Calculated properties

1. m-hafnium oxide, C(O)–Ta(Hf) center: hybrid DFT (HSE06) (remark: shallow levels aren't counted) most negative stable charge state -2 e